Simulation summary

## NaAgPb2Br6 in R3
r²SCAN+rVV10 results
density of states effective mass for electrons: 4.6 m_0
conduction-band effective DOS at room temperature: 2.4e+20 cm⁻³
energy distance from the lowest conduction band to the next: 0.05 eV
effective mass (holes): 9.1 m_0
hole density-of-states effective mass: 14 m_0
Nv at room temperature: 1.3e+21 cm⁻³